Simulation summary

Crystal	Case	Method	Remark	Result
α-cristobalite SiO2(101) with 4.9 single silanols per nm²	reaction O-GaMe2* + N2O → O-GaMe(OMe)* + N2 (oxidant's insertion; following O-H* + GaMe3 → O-GaMe2* + CH4; the grafted Ga is bonded to one O and one OH of the surface), 1.63 nm² cell	rev-vdW-DF2//r2SCAN+rVV10	not checked against measurements	activation energy from the adsorbed state 1.89 eV; saddle-point energy relative to the reactant asymptote 1.65 eV; activation barrier for the reverse reaction, starting from the adsorbed products 4.43 eV; overall E_a (max. rise from any state to a later state, incl. desorption) 1.89 eV
Br-terminated Ge(100)-(2×1) (one Br per dimer atom)	etch step (*Ge)2GeBr2 + H2O(g) → (*Ge)GeBr2(OH) + *GeH (H2O breaking the Ge-Ge back bond; once the site has reacted with 1 Br2), cell area 1.28 nm²	HSE06-D3(BJ)//r2SCAN+rVV10	r2SCAN+rVV10 missed its lab check on barriers; a higher saddle may lie on the way; includes the strain of a crowded layer; one ligand starts as a bridge to another atom; other bonds change too; the saddle covers only a later part of the step	activation energy from the adsorbed state 0.72 eV; saddle-point energy relative to the separated-reactant asymptote 0.46 eV; overall energy barrier (largest rise from any state to a later one) 0.72 eV
(0001) face of β-Si3N4 bearing 6.0 OH and 6.0 NH per 100 Å²	reaction O-H* + AlMe3 → O-AlMe2* + CH4 (first ligand exchange), cell area 1.50 nm²	rev-vdW-DF2//r2SCAN+rVV10	r2SCAN+rVV10 missed its lab check on barriers	activation energy from the adsorbed state 0.58 eV; saddle-point energy relative to the reactant asymptote -0.44 eV; activation barrier for the reverse reaction, starting from the adsorbed products 1.71 eV
Si(100)-(2×1), with one H on each dimer atom	reaction Si-H* + InCl3 → Si-InCl2* + HCl (ligand exchange on a hydrogen-ended surface), 1.18 nm² cell	HSE06-D3(BJ)//r2SCAN+rVV10	not checked against measurements; a higher saddle may lie on the way; other bonds change too	activation energy from the adsorbed state 1.09 eV; saddle-point energy relative to the reactant asymptote 0.19 eV; activation barrier for the reverse reaction, starting from the adsorbed products 0.84 eV; overall E_a (max. rise from any state to a later state, incl. desorption) 1.09 eV